DFT results

Task: estimate the PBEsol on HSE06 geometries result for the mean line of the regular O atoms inside the amorphous HfO2 in a stack of film of HfO₂ on nitrided-SiO₂/Si(001) (remark: one small model of the interface).
Answer: standard deviation of the initial-state O 1s core-level shift across atoms 0.30 eV